First-principles data

compound, space group, functional, density of states within about 0.4 eV of the Fermi level [states/eV per atom]
Sr2Au4Ge3As, P-4m2, r2SCAN meta-GGA, 0.363